Crystal; Functional; Remark; Result
amorphous SiO2/largely crystalline HfO2 stack with an Ra–Th oxide layer, 50% Ra and 50% Th; r2SCAN with HSE06's opening; a learned potential made the glass; calculated slab gap 4.705 eV
tetragonal CdZnTe2(100) [zincblende (110)] on orthorhombic ScAlN2(100) [wurtzite (11-20)]; r2SCAN+rVV10; -; "work of separation 0.79 J/m²; shortest distance across 1.91 Å; interface dipole 2.00 eV"
GaN with an a-Ti0.9Ca0.1O1.9 overlayer; r2SCAN with hybrid band edges; a learned potential made the glass; hole barrier 0.806 eV
GaN with an a-Sm0.9Ga0.1O1.5 overlayer; r2SCAN with hybrid band edges; "a learned potential made the glass; this method failed a lab check: barrier for electrons; 4f levels left out"; electron barrier 1.278 eV